DFT results

r2SCAN+rVV10 gives the reaction SbH3(g) → SbH2* + H* (dissociative adsorption) at two neighbouring top atoms (bare Si and bare Si) on otherwise H-covered Si(111) (1.15 nm² cell) a ZPE(adsorbed state before reaction) − ZPE(separated reactants) of 0.06 eV and a zero-point energy correction to the reaction energy from the separated reactants to the product of 0.08 eV.